Computed values

Within PBEsol, ordered Mo0.25W0.75O3 (Im-3m, cubic) (remark: doubtful: it includes the strain energy of another functional's geometry) is found to have an excess enthalpy over a mechanical mixture of Pm-3m WO3 and Pm-3m MoO3 of 1.998 meV/atom.